Sr2Ag4ZnAl3 (P-4m2, tetragonal) by DFT (PBEsol) => density of electronic states g(E) within roughly 0.4 eV on either side of the Fermi level 0.540 states/eV per atom
RhAuCu4 (F-43m, cubic), neutral gold-on-copper antisite (Au_Cu), 24-atom supercell by DFT (PBEsol) => density of electronic states g(E) within roughly 0.4 eV on either side of the Fermi level 0.467 states/eV per atom
Ni6CuGe (P-6m2), neutral He interstitial, 24-atom cell by N12 => density of electronic states g(E) within roughly 0.4 eV on either side of the Fermi level 1.206 states/eV per atom, spin polarization near EF -13.96 %, cell spin magnetic moment 2.508 μB, maximum spin magnetic moment on a single atom 0.166 μB
hexagonal lithium peroxide (P6_3/mmc, hexagonal), substitutional zinc on the lithium site (Zn_Li) (site 1 of 2), 1 out of 36 by vdW-DF-C09 (remark: doubtful: the moment doesn't fit the electron count, so bands are partly filled on this k-mesh) => cell spin magnetic moment 0.883 μB, maximum spin magnetic moment on a single atom 0.062 μB
Pt2Ni8Ga (C2/m, monoclinic), (100) face, 12.3 Å thick film by mTASK => magnetization M 0.60 μ_B/atom
GeSiN2O (Pc, monoclinic), substitutional sulfur on the nitrogen site (S_N) (site 1 of 4), 1 out of 16 by HSE06 hybrid DFT => theoretical largest energy gap near the Fermi level 2.320 eV, theoretical highest occupied to lowest unoccupied eigenvalue gap 1.242 eV, cell spin magnetic moment 1 μB, maximum spin magnetic moment on a single atom 0.187 μB
Sr2TiPd3As4 (P-4m2, tetragonal), neutral titanium-on-palladium antisite (Ti_Pd) (5-fold site), 40-atom supercell by r2SCAN meta-GGA => density of electronic states g(E) within roughly 0.4 eV on either side of the Fermi level 0.501 states/eV per atom
BaTaRuAs2 (I-4m2), Al substituting for As, 1 in 10 by r2SCAN+SOC => density of electronic states g(E) within roughly 0.4 eV on either side of the Fermi level 0.422 states/eV per atom
ScBi3S6 (P2_1/m, monoclinic) by PET-OMAD-S+D3(BJ) (machine-learned potential) => lowest optical phonon frequency at Γ (imaginary shown as negative) 17.34 1/cm
Rb2K2CdP2 (R-3m), Sr substituting for Rb, 1 in 8 by PET-OMat-S (machine-learned potential) => substitutional energy -0.63 eV
ScAgZn2 (Fm-3m, cubic), neutral scandium-site vacancy (V_Sc), 32-atom supercell by r2SCAN meta-GGA => density of electronic states g(E) within roughly 0.4 eV on either side of the Fermi level 0.416 states/eV per atom
Tl6SI4 (P4/mnc), neutral I vacancy, 44-atom cell, from the pure elements by r2SCAN+rVV10 (remark: doubtful: a missing or small moment may come from starting with too little spin, or none) => defect formation enthalpy ΔHf 3.22 eV
HfPd3 (R-3m, rhombohedral), (0001) face, 18.3 Å thick film by r2SCAN+D3(BJ) => density of electronic states g(E) within roughly 0.2 eV on either side of the Fermi level 0.134 states/eV per atom
Sc4CN (C2/m, monoclinic), (010) face, 9.7 Å thick film by MACE-MPA-0 (machine-learned potential) => specific surface energy 1.64 J/m^2
Mo3VSe7Te (Cm, monoclinic), 2D sheet, 2-layer by DFT-LDA (remark: doubtful) => work function 5.57 eV
In2MnZnF6 (Fm-3m, cubic), substitutional cadmium on the zinc site (Cd_Zn), 1 out of 4 by LDA+U => cell spin magnetic moment 20 μB, maximum spin magnetic moment on a single atom 4.681 μB
CdZn3Te4 (Pmm2, orthorhombic), neutral tellurium-site vacancy (V_Te) (next to 2 Cd and 2 Zn), 32-atom supercell by HSE06 hybrid DFT => theoretical largest energy gap near the Fermi level 2.243 eV, theoretical highest occupied to lowest unoccupied eigenvalue gap 2.243 eV
CaAuBiSe3 (P2_1/m, monoclinic) by HSE06 hybrid DFT => theoretical smallest direct gap 0.665 eV
SnGe3Se8 (C2), neutral Ge vacancy (site 1 of 2), 36-atom cell by HSE06 hybrid DFT => average displacement of first-nearest-neighbor atoms away from the defect site -0.599 Å, largest displacement magnitude among host-lattice atoms 2.238 Å
Mg4NbRh5 (P4/mmm, tetragonal), (110) face, 8.8 Å thick film by HSE12 => density of electronic states g(E) within roughly 0.2 eV on either side of the Fermi level 0.315 states/eV per atom
SrCo2Sb2 (I4/mmm, tetragonal), (101) face, 12.0 Å thick film by HSE06 hybrid DFT => density of electronic states g(E) within roughly 0.2 eV on either side of the Fermi level 0.183 states/eV per atom, spin polarization near EF 25.75 %, maximum spin magnetic moment on a single atom 1.950 μB
HfWSi (Pnma), neutral W vacancy, 24-atom cell by HSE06 hybrid DFT => density of electronic states g(E) within roughly 0.4 eV on either side of the Fermi level 0.285 states/eV per atom
Yb2RuH6 (Fm-3m), neutral Yb vacancy, 36-atom cell by DD-PBE0 (remark: 4f levels left out; 4f moments left out) => theoretical largest energy gap near the Fermi level 2.034 eV, theoretical highest occupied to lowest unoccupied eigenvalue gap 0.000 eV, cell spin magnetic moment 2 μB, maximum spin magnetic moment on a single atom 0.442 μB
Ba8CuGa2 (C2/m, monoclinic) by DFT (PBEsol) => B0 15 GPa
Sr3Au9Ag2 (C2/m, monoclinic), neutral boron at an interstitial site (B_i), 28 atoms per supercell, pure elements as reference by DFT (PBEsol) => defect formation enthalpy ΔHf 1.52 eV
YPdAs (P4/nmm, tetragonal), neutral nitrogen at an interstitial site (N_i), 24-atom supercell by TASK => density of electronic states g(E) within roughly 0.4 eV on either side of the Fermi level 0.290 states/eV per atom
Ti5AlSn2 (I4/mcm, tetragonal) by MGGAC => theoretical band-gap energy 0.00 eV
Cu6Zn6In (C2/m, monoclinic), neutral copper-site vacancy (V_Cu) (site 2 of 2), 26-atom supercell by HISS => density of electronic states g(E) within roughly 0.4 eV on either side of the Fermi level 0.202 states/eV per atom
YSi2 (P6/mmm) by DFT (PBEsol) => density of electronic states g(E) within roughly 0.4 eV on either side of the Fermi level 0.523 states/eV per atom
vacancy-ordered double perovskite cesium tellurium chloride (Fm-3m, cubic), (111) face, 18.1 Å thick film by optB88-vdW => electron affinity (EA) 3.58 eV
HfFe4Pt (F-43m), neutral Hf vacancy, 24-atom cell, from the pure elements by DFT (PBEsol) => defect formation enthalpy ΔHf 5.00 eV
ZnIn8 (I4/mmm, tetragonal), (110) face, 14.0 Å thick film by DFT (PBEsol) => work function 4.02 eV